Simulation summary

TaCuGa2 (212) (space group #123) by r²SCAN => surface energy 1.77 J/m2
pyrochlore samarium zirconate (110) by r²SCAN => surface energy 1.40 J/m2
As4Te4 (space group P21/c), (100) surface by r2SCAN+rVV10 => surface energy 0.22 J/m2
MoGe2 (space group P6222), (11-20) surface by r²SCAN => surface energy 1.37 J/m2
Y8CoNi8Bi7 (100) (space group #216) by r²SCAN => surface energy 1.08 J/m2
TmPt3Si2 (101) (space group #74) by r²SCAN => surface energy 0.91 J/m2
Ti2Se (110) (space group #58) by r2SCAN+rVV10 => surface energy 1.71 J/m2
SnGe3 (space group P-4m2), (210) surface by r²SCAN => surface energy 0.97 J/m2
Lu2ZrO5 (001) (space group #1) by r²SCAN => surface energy 1.02 J/m2
Al2CTe (101) (space group #122) by r²SCAN => surface energy 1.00 J/m2
ScAg4 (121) (space group #87) by r²SCAN => surface energy 1.21 J/m2
In3AsS3 (010) (space group #8) by r²SCAN => surface energy 0.44 J/m2